## Ir2MgSc3 [#123]
r²SCAN results
bulk modulus K: 84 GPa

## InAu4Mg [#65]
r²SCAN results
bulk modulus K: 111 GPa

## MnBaS2 [#62]
r²SCAN results
bulk modulus K: 48 GPa

## CdBa2Se3 [#62]
r2SCAN+rVV10 results
bulk modulus K: 41 GPa